First-principles data

Al replacing one Ni atom at a depth of 0.7 Å in Ni-terminated δ-Ni<sub>2</sub>Si(100), aluminum atom shifts off its nominal site on relaxing, crystal axes b < a < c; rev-vdW-DF2; Al z-coordinate relative to the top atoms of the clean slab (positive towards vacuum) 0.19 Å; off-centre displacement of the aluminum atom 0.87 Å; d<sub>min</sub>(Al–Ni) 2.43 Å; d<sub>min</sub>(Al–Si) 2.44 Å; Bader charge on Al 1.38 e; maximal displacement magnitude among host atoms 0.20 Å